Simulation summary

bare Ru(0001), ordered monolayer of the carboxylic acid C7H6O2 (R-COOH → RCOO* + ½ H2, R = phenyl), 3.17 molecules per nm², 1 per cell / r²SCAN+rVV10 on rev-vdW-DF2 geometries (remark: this kind of calculation missed its lab check; such changes were mostly too negative) / work function change upon coating -1.64 eV
bare Cu(111), ordered monolayer of the carboxylic acid C7H6O2 (R-COOH → RCOO* + ½ H2, R = phenyl), 3.64 molecules per nm², 1 per cell / BEEF-vdW on rev-vdW-DF2 geometries (remark: this kind of calculation missed its lab check; such changes were mostly too negative) / work function change upon coating -0.93 eV
unmodified ZrO2(-111) in the monoclinic phase, ordered monolayer of the carboxylic acid C9H18O2 (R-COOH → RCOO* + H*, R = octyl, H* on a surface anion), molecular coverage 4.51 nm⁻², 2 per periodic cell / BEEF-vdW on rev-vdW-DF2 geometries (remark: this kind of calculation missed its lab check; such changes were mostly too negative) / work function shift ΔΦ on coating (vacuum-level step, excluding band bending) -1.23 eV
pristine (100) face of TiN, ordered monolayer of the thiol C12H26S (R-SH → RS* + ½ H2, R = dodecyl), molecular coverage 4.48 nm⁻², 2 per periodic cell / BEEF-vdW on rev-vdW-DF2 geometries (remark: this kind of calculation missed its lab check; such changes were mostly too negative) / work function change upon coating 1.02 eV
unmodified WO3(001) in the monoclinic phase, ordered monolayer of the thiol C12H26S (R-SH → RS* + H*, R = dodecyl, H* on a surface anion), molecular coverage 3.69 nm⁻², 2 per periodic cell / rev-vdW-DF2 (remark: this kind of calculation missed its lab check; such changes were mostly too negative; protons moved, so the layer isn't quite the equation's product) / work function shift ΔΦ on coating (vacuum-level step, excluding band bending) -1.84 eV
clean Pt(111), ordered monolayer of the thiol C6H6S (R-SH → RS* + ½ H2, R = phenyl), molecular coverage 5 nm⁻², 2 per periodic cell / r²SCAN+rVV10 on rev-vdW-DF2 geometries (remark: this kind of calculation missed its lab check; such changes were mostly too negative) / work function change upon coating -2.46 eV
bare wurtzite ZnO(10-10), ordered monolayer of the thiol C4H10S (R-SH → RS* + H*, R = butyl, H* on a surface anion), molecular coverage 2.98 nm⁻², 1 per periodic cell / r²SCAN+rVV10 on rev-vdW-DF2 geometries (remark: this kind of calculation missed its lab check; such changes were mostly too negative) / work function shift ΔΦ on coating (vacuum-level step, excluding band bending) -1.51 eV
bare Cu2O(111), ordered monolayer of the thiol C6H5F9S (R-SH → RS* + H*, R = 1H,1H,2H,2H-perfluorohexyl, H* on a surface anion), 2.15 molecules per nm², 2 per cell / r²SCAN+rVV10 on rev-vdW-DF2 geometries (remark: this kind of calculation missed its lab check; such changes were mostly too negative; a non-stoichiometric surface may be more stable; includes a rearrangement of the surface) / work function shift ΔΦ on coating (vacuum-level step, excluding band bending) -0.23 eV
α-quartz SiO2(0001) with 9.7 geminal silanols per nm², ordered monolayer of the silanetriol C12H25F3O3Si (O-H* + R-Si(OH)3 → O-Si(OH)2R* + H2O, R = 12,12,12-trifluorododecyl), 4.87 molecules per nm², 1 per cell / optB88-vdW on rev-vdW-DF2 geometries (remark: this kind of calculation missed its lab check; such changes were mostly too negative; the silanes aren't cross-linked; includes a rearrangement of the surface) / work function shift ΔΦ on coating (vacuum-level step, excluding band bending) 0.38 eV
Si(111), with one H on each top Si atom, ordered monolayer of the alkyne C8H6 (Si-H* + R-C≡CH → Si-CH=CHR*, R = phenyl), 5.21 molecules per nm², 2 per cell / optB88-vdW on rev-vdW-DF2 geometries (remark: this kind of calculation missed its lab check; such changes were mostly too negative) / work function shift ΔΦ on coating (vacuum-level step, excluding band bending) -1.15 eV
Al2O3(0001) (α phase, clean surface), ordered monolayer of the alcohol C18H38O (R-OH → RO* + H*, R = octadecyl, H* on a surface anion), molecular coverage 2.56 nm⁻², 1 per periodic cell / rev-vdW-DF2 (remark: this kind of calculation missed its lab check; such changes were mostly too negative) / work function shift ΔΦ on coating (vacuum-level step, excluding band bending) 0.33 eV
clean Mo(110), ordered monolayer of the alkyne C10H18 (R-C≡CH → RCC* + ½ H2, R = octyl), molecular coverage 3.58 nm⁻², 1 per periodic cell / optB88-vdW on rev-vdW-DF2 geometries (remark: this kind of calculation missed its lab check; such changes were mostly too negative; noisy by about 0.05 eV) / work function change upon coating -0.85 eV
β-Si3N4(0001) with 6.0 OH and 6.0 NH per nm², ordered monolayer of the silanetriol C2H8O3Si (O-H* + R-Si(OH)3 → O-Si(OH)2R* + H2O, R = ethyl), 4 molecules per nm², 2 per cell / r²SCAN+rVV10 on rev-vdW-DF2 geometries (remark: this kind of calculation missed its lab check; such changes were mostly too negative; the silanes aren't cross-linked) / work function shift ΔΦ on coating (vacuum-level step, excluding band bending) -1.65 eV
bare anatase TiO2(101) slab, ordered monolayer of the sulfonic acid C6H6O3S (R-SO3H → RSO3* + H*, R = phenyl, H* on a surface anion), molecular coverage 5.17 nm⁻², 2 per periodic cell / BEEF-vdW on rev-vdW-DF2 geometries (remark: this kind of calculation missed its lab check; such changes were mostly too negative) / work function shift ΔΦ on coating (vacuum-level step, excluding band bending) -1.27 eV
clean W(110), ordered monolayer of the phosphonic acid C6H7O3P (R-PO(OH)2 → RPO3* + H2, R = phenyl), molecular coverage 3.54 nm⁻², 1 per periodic cell / optB88-vdW on rev-vdW-DF2 geometries (remark: this kind of calculation missed its lab check; such changes were mostly too negative; noisy by about 0.05 eV) / work function change upon coating -1.77 eV
unmodified HfO2(001) in the monoclinic phase, ordered monolayer of the thiol C2H6S (R-SH → RS* + H*, R = ethyl, H* on a surface anion), molecular coverage 3.79 nm⁻², 1 per periodic cell / optB88-vdW on rev-vdW-DF2 geometries (remark: this kind of calculation missed its lab check; such changes were mostly too negative) / work function shift ΔΦ on coating (vacuum-level step, excluding band bending) -1.23 eV
clean Ag(111), ordered monolayer of the carboxylic acid C19H38O2 (R-COOH → RCOO* + ½ H2, R = octadecyl), molecular coverage 3.97 nm⁻², 2 per periodic cell / r²SCAN+rVV10 on rev-vdW-DF2 geometries (remark: this kind of calculation missed its lab check; such changes were mostly too negative) / work function change upon coating -0.11 eV
clean Au(111), ordered monolayer of the thiol C7H8S (R-SH → RS* + ½ H2, R = benzyl), molecular coverage 3.43 nm⁻², 1 per periodic cell / BEEF-vdW on rev-vdW-DF2 geometries (remark: this kind of calculation missed its lab check; without the metal adatoms that real thiolates bind; such changes were mostly too negative; without the herringbone reconstruction) / work function change upon coating -1.08 eV
clean Ta(110), ordered monolayer of the phosphonic acid C12H27O3P (R-PO(OH)2 → RPO3* + H2, R = dodecyl), molecular coverage 3.72 nm⁻², 2 per periodic cell / BEEF-vdW on rev-vdW-DF2 geometries (remark: this kind of calculation missed its lab check; such changes were mostly too negative) / work function change upon coating -2.33 eV